Calculated properties

DD-RSH-CAM predicts that a Si atom occupying an Al lattice site (Si_Al) in ordered Ga0.875Al0.125As in F-43m (chemically ordered alloy) has a shortest Si–As bond length, q = 0 of 2.39 Å and a Si dopant offset from the lattice site at q = 0 of 0.05 Å.